Simulation summary

Within r2SCAN, K migration by the vacancy mechanism in CuAl2 [I4/mcm] (on Al's site, paired with a vacancy of Al) is found to have a m_K, lowest-energy state of 0 μB, a ΔV<sub>rel</sub> (ground state) of 7.8 Å^3, a nearest potassium-aluminum separation in the lowest-energy state of 2.95 angstrom and a nearest potassium-copper separation in the lowest-energy state of 3.24 angstrom.